double-layer MoSSe with AbA BcB stacking order and S-terminated outer surfaces (planes S, Mo, Se, Se, Mo, S), under a vertical pressure of 8 GPa, sites lettered from the bottom, anions in capitals
functional: HSE06 on r²SCAN+rVV10 geometries
remark: not checked against measurements
splitting of the top two valence bands at K: 140 meV
mean electrostatic potential at the upper layer's atoms minus the lower's: -101.6 mV